Simulation summary

r²SCAN+rVV10 predicts that monoclinic C2 I2 O6 Pb2 in P2$_{1}$/c has a ρ of 5.62 g/cm^3, an E$_{hull}$ (compound itself excluded from the hull) of 77 meV per atom and an atomization energy per atom of 4.67 eV/atom.
PBEsol predicts that cubic Al3 B4 Li3 O12 in I$\bar{4}$3d has a ρ of 2.03 g/cm^3.
r²SCAN gives orthorhombic La2 Th1 in Immm a ρ of 8.12 g/cm^3, an atomization energy per atom of 4.55 eV/atom and a DOS at E$_{F}$ of 1.75 per eV per atom.
r²SCAN gives trigonal Cu1 Lu1 Se2 in P3m1 a ρ of 7.40 g/cm^3, an E$_{hull}$ (compound itself excluded from the hull) of 17 meV per atom and an atomization energy per atom of 4.67 eV/atom. Measurements on Cu1 Lu1 Se2 (trigonal, P-3) find a density of 7.35 g/cm³ (X-ray).